1. Ni2In-type CaH2: r2SCAN+SOC σ/τ at zero doping and T = 600 K 0.00017 ×10¹⁸ per Ω m s, σ/τ at zero doping and T = 900 K 0.011 ×10¹⁸ per Ω m s
2. CdHgS2 in P-4m2, #115: HSE06+SOC undoped electrical conductivity over relaxation time along the a axis at 900 K 0.0039 ×10¹⁸ per Ω m s, c-axis electrical conductivity per relaxation time σ/τ of the undoped material at 900 K 0.0038 ×10¹⁸ per Ω m s
3. HgMgSi2P4 in I-4, #82: r2SCAN+SOC undoped electrical conductivity over relaxation time along the a axis at 900 K 0.00023 ×10¹⁸ per Ω m s, c-axis electrical conductivity per relaxation time σ/τ of the undoped material at 900 K 0.00015 ×10¹⁸ per Ω m s
4. SnCdAg2Te2Se2 in Fmm2, #42: r2SCAN+SOC (remark: The undoped crystal's own electrons and holes change the coefficient by 10 μV/K or more up to 10¹⁹ per cm³ at 300 K, up to 10²⁰ at 600 K and up to 10²⁰ at 900 K, and the second set's often at heavier doping and lower temperature too. Those values, of which some even have their sign reversed, hang on the gap, and on giving electrons and holes the same relaxation time. r2SCAN usually makes a gap too narrow. HSE06 gives these bands a gap of 0.35 eV) σ/τ at zero doping and T = 300 K 0.48 ×10¹⁸ per Ω m s, σ/τ at zero doping and T = 600 K 1.6 ×10¹⁸ per Ω m s, σ/τ at zero doping and T = 900 K 3.3 ×10¹⁸ per Ω m s